Ba2Cu5Zn5 in Pmmm by r2SCAN → resistivity times mean free path along worst axis 19.3 ×10⁻¹⁶ Ω m²
intermetallic HfMn₄Al₈ in I4/mmm, #139 by r2SCAN → reflectance (450 nm) 47 %, reflectance (550 nm) 47 %, reflectance (633 nm) 52 %, reflectance (650 nm) 54 %
intermetallic Zr₂TaNi in P4/mmm, #123 by r2SCAN → calculated band gap with spin-orbit coupling 0.00 eV
K₂CdPu₃O₁₂ (potassium cadmium plutonium oxide) in P-1, #2 by r2SCAN+U → net spin moment (with spin-orbit coupling) 1.86 μB per formula unit